First-principles data

## GeBi<sub>2</sub>SeTe<sub>3</sub>, two-dimensional structure, bilayer, parallel stacking, Se over Te
LDA results
remark: doubtful: it includes the strain energy of another functional's geometry
interlayer binding energy E<sub>b</sub> of the two sheets: 0.115 J m-2